Calculated properties

With MACE-MPA-0 (machine-learned potential), we obtain for L12 FeNi3 (Pm-3m, cubic) ((001) in-plane biaxial strain of +2.4%, no out-of-plane cell relaxation) an energy relative to the unstrained cell of 17.18 meV/atom and a mean in-plane stress, positive in tension of 9.636 GPa.

With vdW-DF2, we obtain for AlZn3Mg2 (R-3m, rhombohedral) a theoretical band gap of 0.00 eV.

Calculations on ordered AlP0.5Sb0.5 (R3m, rhombohedral) (at 3 GPa) with DFT-r2SCAN yield a lattice constant a of 4.056 Å, a lattice constant c of 20.02 Å, a density of 3.610 g/cm³, a mean distance to the nearest neighbour of 2.421 Å, a shortest distance from Sb to its first shell of neighbours of 2.563 Å and a longest distance from Sb to its first shell of neighbours of 2.626 Å.

With DFT-HSE06, we obtain for NbCa5O6 (C2/m, monoclinic) (remark: doubtful: a missing or small moment may come from starting with too little spin, or none) a density of states within about 0.4 eV of the Fermi level of 0.211 states/eV per atom.

Calculations on ZrS2 (P63mc) (-4.5% biaxial strain in the (0001) plane, other dimensions held) with BEEF-vdW yield an energy relative to the unstrained cell of 50.54 meV/atom and a mean in-plane stress, positive in tension of -7.821 GPa.

Calculations on La2Ge2Te (R-3m, rhombohedral) with DFT-PBEsol yield a lowest optical phonon at the zone centre (negative if imaginary) of 91.51 cm⁻¹.

With PET-OMAD-S (machine-learned potential), we obtain for RuPdSi (F-43m) a bulk modulus of 214 GPa.

Calculations on VW2Ta3 (P4/mmm, tetragonal) with DFT-HSE06 yield a density of states within about 0.2 eV of the Fermi level of 0.804 states/eV per atom.